First-principles data

With RPBE//r2SCAN+rVV10, we obtain for the etch step (*O)2SiF2 + Cl2(g) → (*O)SiClF2 + *OCl (Cl2 breaking the Si-O back bond; once the site has reacted with 1 HF) on α-quartz SiO2(10-10) with 7.6 vicinal silanols per nm² (1.31 nm² cell) (remark: not checked against measurements) an adsorption energy ΔE<sub>ads</sub> of the unreacted species (more negative = more strongly bound) of 0.14 eV, a reaction energy ΔE<sub>r</sub> (product relative to isolated reactants) of 2.66 eV and a reaction energy ΔE at the best site identified (product minus isolated reactants) of 2.15 eV.